First-principles data

Compound  Case  Functional  Remark  Result
amorphous SiO2 surface with an OH density of 4.1 nm⁻²  reaction [C8H17O3P]H* + MoO2Cl2 → [C8H17O3P]MoO2Cl* + HCl at a full inhibitor layer of octylphosphonic acid (bound by OctPO3H2 + OH* → PC8H18O3* + H2O; 4.1 per nm²), 1.45 nm² cell, gas at 10 Pa  transition-state theory on optB88-vdW//r2SCAN+rVV10  not checked against measurements; an unconfirmed saddle; one patch of a glass that a learned potential made; the slab has a lower form; with estimated vibrations  Arrhenius activation energy of the reaction from the adsorbed state (400 °C) 0.84 eV; log10 of the rate constant of the reaction from the adsorbed state in s⁻¹ (400 °C) 5.2; log10 of the reaction probability per collision (400 °C) -8.1
amorphous HfO2 surface with an OH density of 6.7 nm⁻²  reaction O-H* + Hf(NMe2)4 → O-Hf(NMe2)3* + HNMe2 (Hf(NMe2)4 = tetrakis(dimethylamido)hafnium) at a full inhibitor layer of 1-hexyne (bound by BuCCH + OH* → C6H9* + H2O; 5.0 per nm²), less one molecule per cell,, 1.19 nm² cell, gas at 10 Pa  transition-state theory on HSE06-D3(BJ)//r2SCAN+rVV10  not checked against measurements; a surface atom is drawn up, over an unknown barrier; an unconfirmed saddle; one patch of a glass that a learned potential made; with estimated vibrations  Arrhenius activation energy of the reaction from the adsorbed state (250 °C) 1.75 eV; log10 of the rate constant of the reaction from the adsorbed state in s⁻¹ (250 °C) -7.0; log10 of the reverse rate constant in s⁻¹ (250 °C) 7.5; log10 of the reaction probability per collision (250 °C) -19.1
clean TiN(100)  reaction Co(CO)3(NO) → O* + C3CoNO3* at a full inhibitor layer of aniline (bound by aniline → C6H6N* + ½ H2; 4.5 per nm²), 1.78 nm² cell  r2SCAN+rVV10  -  Bader charge of the reacting Ti atom at the transition state 1.98 e; Bader charge of the reacting N atom at the transition state -0.82 e; Bader charge of the reacting O atom at the transition state -0.87 e
wurtzite CoO(0001) with 5.7 bridging OH per nm² (a model of cobalt's native oxide), carrying the product of Ru(dmbd)(CO)3 → Ru(dmbd)(CO)2* + CO  H2 adsorbed, 1.40 nm² cell  optB88-vdW//r2SCAN+rVV10  not checked against measurements; this method nearly closes the oxide's gap  molecular adsorption energy (negative if bound) -0.10 eV
bare (0001) face of ruthenium  reaction C2F3O2* + H2O → CF3COOH + OH* at a full inhibitor layer of CF3COOH (bound by CF3COOH → C2O2F3* + ½ H2; 6.3 per nm²), 1.57 nm² cell, gas at 10 Pa  transition-state theory on optB88-vdW//r2SCAN+rVV10  r2SCAN+rVV10 missed its lab check on layers' densities and losses; the loss may only thin the layer  log10 of the net rate per site in s⁻¹, ignoring competing reactions (150 °C) -1.1; log10 of the net rate per site in s⁻¹, ignoring competing reactions (250 °C) -0.8; log10 of the net rate per site in s⁻¹, ignoring competing reactions (350 °C) -0.6; log10 of the net rate per site in s⁻¹, ignoring competing reactions (450 °C) -0.5
bare Co(0001)  reaction MoO2Cl2 → MoO2Cl* + Cl* at a full inhibitor layer of butylphosphonic acid (bound by BuPO3H2 → PC4H10O3* + ½ H2; 5.4 per nm²), 1.47 nm² cell  rev-vdW-DF2//r2SCAN+rVV10  not checked against measurements; from a constrained structure, not a true saddle; the inhibitors move aside, over an unknown barrier; the top may be a constrained point on the way into the layer  transition-state energy (relative to the separated reactants) 3.39 eV
bare W(110)  reaction MoCp2H2 → C10H11Mo* + H* (by C-H scission; MoCp2H2 = bis(cyclopentadienyl)dihydridomolybdenum) at a full inhibitor layer of butanethiol (bound by BuSH → C4H9S* + ½ H2; 6.1 per nm²), 1.48 nm² cell, gas at 10 Pa  transition-state theory on optB88-vdW//r2SCAN+rVV10  not checked against measurements; from a constrained structure, not a true saddle; with estimated vibrations  Arrhenius activation energy of the reaction from the adsorbed state (250 °C) 6.08 eV; log10 of the rate constant of the reaction from the adsorbed state in s⁻¹ (250 °C) -46.3; log10 of the reaction probability per collision (250 °C) -59.7
bare Cu(111)  reaction [C8H17S]* + RuO4 → [C8H17S]ORuO3* at a full inhibitor layer of 1-octanethiol (bound by OctSH → C8H17S* + ½ H2; 6.1 per nm²), 1.48 nm² cell  optB88-vdW//r2SCAN+rVV10  not checked against measurements; from a constrained structure, not a true saddle; the top may be a constrained point on the way into the layer  transition-state energy (relative to the separated reactants) 1.61 eV
bare (110) face of molybdenum  reaction MoO2Cl2 → MoO2Cl* + Cl* at a full inhibitor layer of CF3C2H4SH (bound by CF3C2H4SH → C3H4SF3* + ½ H2; 5.9 per nm²), less one molecule per cell,, 1.54 nm² cell, gas at 10 Pa  transition-state theory on rev-vdW-DF2//r2SCAN+rVV10  not checked against measurements; from a constrained structure, not a true saddle; the rate leaves out the wait in a deeper state, so may be far too fast; the reference layer relaxed to a lower form; the top may be a constrained point on the way into the layer; the top of the way in, as none of the reaction's own was located; with estimated vibrations  log10 of the rate constant of the reaction from the adsorbed state in s⁻¹ (400 °C) 6.2
amorphous Si3N4 with 4.3×10¹⁴ cm⁻² NH2 and 4.3×10¹⁴ cm⁻² NH  reaction N-H* + HfCl4 → N-HfCl3* + HCl at a full inhibitor layer of (3-aminopropyl)triethoxysilane (bound by APTES → SiC9H22NO3* + H*; 1.7 per nm²), 1.16 nm² cell, gas at 10 Pa  transition-state theory on HSE06-D3(BJ)//r2SCAN+rVV10  not checked against measurements; its edge-sharing tetrahedra may be unusually reactive; one patch of a glass that a learned potential made; other bonds change too; the reference layer relaxed to a lower form; the slab has a lower form; with estimated vibrations  log10 of the net rate per site in s⁻¹, ignoring competing reactions (150 °C) -5.4; log10 of the net rate per site in s⁻¹, ignoring competing reactions (250 °C) -1.6; log10 of the net rate per site in s⁻¹, ignoring competing reactions (350 °C) 1.0